According to r2SCAN+rVV10, XeF2 adsorbate on a substrate-free WS2 monolayer (coverage 0.72 per nm², intact) has a closest nonbonded contact between adsorbate Xe and surface S of 3.76 Å and a largest change in Xe–F bond distance upon adsorption of 0.008 Å.